Computed values

Within r2SCAN meta-GGA, intermetallic Pt8Co2ZnHg in I4/mmm (remark: without LO-TO splitting) is found to have a highest optical phonon frequency at Γ of 240 cm-1.
Within GGA-PBEsol, Cd1 Cu2 Pb1 S2 Se2 in C2 is found to have a cell volume per atom of 23.1 Å³ per atom.
Within AM05, As8 Ga9 N1 in P31m (remark: doubtful: it includes the strain energy of another functional's geometry) is found to have an enthalpy of formation of -0.30 eV per atom.
Within r2SCAN meta-GGA, Cu6InSn in P-6m2 is found to have a density ρ of 9.156 g/cc, a mean nearest-neighbor separation of 2.604 Å, a lattice parameter a of 5.487 Å, a c lattice constant of 4.277 Å and a mean bond length between the Cu site and its 12 nearest neighbours of 2.693 Å.
RbNa4CuO2Se in P4/mmm (on the lattice of KNa4CuO2Se) was studied in GGA-PBEsol, where its frequency of the lowest Γ-point optical mode (negative values denote imaginary frequencies) equals 61.48 cm-1, its mean electronic dielectric constant ε∞ equals 3.737 and its mean long-wavelength refractive index equals 1.933.
NiTe (nickel(II) telluride) in R-3m was studied in BEEF-vdW (remark: without LO-TO splitting), where its highest optical phonon frequency at Γ equals 229 cm-1.
Within SevenNet-l3i5 (machine-learned potential), magnesium cadmium zinc oxide (Mg4CdZnO6) in Pm is found to have a B0 of 87 GPa.
Within r2SCAN meta-GGA, C5 Si3 in Cm is found to have a density ρ of 3.261 g/cc, a mean nearest-neighbor separation of 1.731 Å, a lattice parameter a of 9.783 Å, a lattice parameter b of 2.959 Å, a c lattice constant of 5.151 Å and an angle between the a and c axes of the conventional cell of 99.64 deg.
Mg5 Se3 Te2 in Imm2 was studied in GGA-PBEsol (remark: without LO-TO splitting), where its highest optical phonon frequency at Γ equals 298 cm-1.
intermetallic PtPdNi2 in Cmmm was studied in LDA (VWN), where its net magnetic moment μ equals 0.52 μ_B/atom.
Within CHGNet 0.3.0 (machine-learned potential), intermetallic La4AlGa3 in Cm (-2% equibiaxial strain in (001)) (remark: doubtful: it relaxed to a cell whose proportions differ from the given one's by over 8%; without LO-TO splitting) is found to have a highest optical phonon frequency at Γ of 204 cm-1.
Within GGA-PBEsol, lead tin selenide (Pb3SnSe4) in R-3m (-1% equibiaxial strain in (0001)) (remark: without LO-TO splitting) is found to have a highest optical phonon frequency at Γ of 158 cm-1.